compound & space group & theory & remark & maximum zone-center phonon frequency (no LO-TO splitting) [1/cm] \\
\hline
orthorhombic GaAlNP & Pmn2$_{1}$ & MACE-MPA-0 (machine-learned potential) & without LO-TO splitting & 522 \\